DFT results

According to PET-OMAD-S (machine-learned potential), the ordered Ta0.5Nb0.5W(110) surface (space group Fm-3m) (6.8 Å thick) has a surface energy γ of 2.98 J/m2.

At the DFT-HSE06 level, the (001) surface of SnS (space group P4/nmm) (5.7 Å film) (remark: doubtful: it includes the strain energy of another functional's geometry) shows a surface energy γ of -0.05 J/m2.

According to DFT-PBEsol, the (100) surface of BaSrRu2O6 (space group I-42m) (8.3 Å film) (remark: doubtful) has a surface energy γ of 1.22 J/m2.

At the HISS level, the AlBiS2(11-20) surface (space group R-3m) (8.7 Å thick) (remark: doubtful: it includes the strain energy of another functional's geometry) shows a surface energy γ of 0.53 J/m2.

At the OFR2 level, the Ni5Ta(100) surface (space group C2/m) (15.2 Å thick) (remark: doubtful: it includes the strain energy of another functional's geometry) shows a surface energy γ of 2.59 J/m2.

According to DFT-r2SCAN, the NbSnZr(001) surface (space group I4/mmm) (15.4 Å thick) has a surface energy γ of 1.29 J/m2.

According to DFT-HSE06, the Ni2RhZn3(101) surface (space group P4/mmm) (8.3 Å thick) (remark: doubtful: it includes the strain energy of another functional's geometry) has a surface energy γ of 2.05 J/m2.

According to DFT-PBEsol, the (100) surface of BeHg3Te4 (space group I-42m) (15.7 Å film) (remark: doubtful: the cells may differ in a second way, such as a distortion that only some of them made, so their differences needn't come from the stated change) has a surface energy γ of 0.48 J/m2.

At the DFT-HSE06 level, the GePtSb(010) surface (space group P2_1/c) (6.4 Å thick) (remark: doubtful: it includes the strain energy of another functional's geometry) shows a surface energy γ of 1.03 J/m2.

At the DFT (LDA) level, the ordered Mg0.2Cd0.8O(110) surface (space group I4/mmm) (9.3 Å thick) (remark: doubtful: it includes the strain energy of another functional's geometry) shows a surface energy γ of 0.98 J/m2.

At the DFT-HSE06 level, the (100) surface of BaAs3 (space group P21/c) (12.9 Å film) (remark: doubtful: it includes the strain energy of another functional's geometry) shows a surface energy γ of 0.34 J/m2.

At the r²SCAN+rVV10 level, the Cu5Ni(11-20) surface (space group P-3m1) (6.3 Å thick) (remark: doubtful: it includes the strain energy of another functional's geometry) shows a surface energy γ of 2.26 J/m2.

At the SevenNet-l3i5 (machine-learned potential) level, the AuLaSSrTe2(010) surface (space group Cmcm) (7.2 Å thick) shows a surface energy γ of 0.36 J/m2.

According to PET-OMat-S (machine-learned potential), the MgNNi(110) surface (space group P4/mmm) (6.6 Å thick) has a surface energy γ of 0.76 J/m2.

At the PET-OMat-S (machine-learned potential) level, the CrO4Y(110) surface (space group I4_1/amd) (7.5 Å thick) shows a surface energy γ of 0.64 J/m2.

According to HISS, the In3Sn(111) surface (space group Pm-3m) (5.4 Å thick) (remark: doubtful: it includes the strain energy of another functional's geometry) has a surface energy γ of 0.37 J/m2.